compound	case	theory	remark	transition-state energy referenced to the vapor-phase reactant [eV]
surface reaction HCOOH_ads → HCOO_ads + H_ads on Mo(110) with 10.7 × 10¹⁴ cm⁻² of preadsorbed O	surface cell area 1.12 nm²	RPBE//rev-vdW-DF2	the layer has a lower arrangement that the search missed; counts from the reactant's rearranged layer; the top may be too high, as its layer is in a higher form than the reactant's; any barrier to entering the layer is left out	0.90
the reaction cyclo[CH(CH(CH3)2)CH2CH2CH(CH3)CH2CH2]* → cyclo[C(CH(CH3)2)CH2CH2CH(CH3)CH2CH2]* + H* on Ru(0001)	-	RPBE//rev-vdW-DF2	-	2.05